Computed values

Within vdW-DF3-opt2, trigonal ZrNb₂WS₈ [P3m1] is found to have a density of electronic states g(E) within roughly 0.4 eV on either side of the Fermi level of 0.461 states/eV per atom.
Within HSE06+D3(BJ), monoclinic C₂P₂O₆Te₂ [C2/c] (6 GPa) is found to have a density of electronic states g(E) within roughly 0.4 eV on either side of the Fermi level of 0.085 states/eV per atom.